DFT results

MgTi<sub>2</sub>Ir<sub>3</sub> (No. 123) by PBEsol -> density of states within about 0.2 eV of the Fermi level 0.562 states/eV per atom, shear modulus (Hill average) 90.76 GPa, Young's modulus (Hill average) 233.5 GPa, elastic constant C11 344.1 GPa, elastic constant C12 106.4 GPa, elastic constant C13 137.9 GPa
In<sub>3</sub>GaP<sub>4</sub> (No. 156) by LDA -> formation energy -0.24 eV per atom
Sc<sub>8</sub>S<sub>5</sub>O<sub>7</sub> (No. 5) by DD-RSH-CAM -> calculated smallest direct gap 3.440 eV
Ba<sub>2</sub>Ag (No. 140) by PBEsol -> elastic constant C33 26.37 GPa, elastic constant C44 4.30 GPa, Drude plasma energy (mean over directions) 3.026 eV, Drude plasma energy (in the basal plane) 3.043 eV, Drude plasma energy (along c) 2.993 eV, resistivity times mean free path, ρλ (mean over directions) 19.73 10⁻¹⁶ Ω m²
Lu4S4TeSe (C2/m) by HSE06 -> lattice constant a 6.636 Å, lattice constant b 12.85 Å, lattice constant c 6.636 Å, density 6.293 g/cm³, mean distance to the nearest neighbour 2.706 Å, β of the conventional cell 105.2 °
K2ThPbSeS3 (Pm) by PET-OMat-S (machine-learned potential) -> bulk modulus 34 GPa
HfZrAu<sub>4</sub>Cu<sub>2</sub>Zn<sub>4</sub> (No. 12) by r2SCAN -> density 12.29 g/cm³, mean distance to the nearest neighbour 2.635 Å, lattice constant a 13.99 Å, lattice constant b 4.377 Å, lattice constant c 7.589 Å, β of the conventional cell 122.7 °
SnSi5 (I-4m2), -1.5% uniaxial strain along [001] by GW (G₀W₀@HSE06) -> calculated smallest direct gap 0.928 eV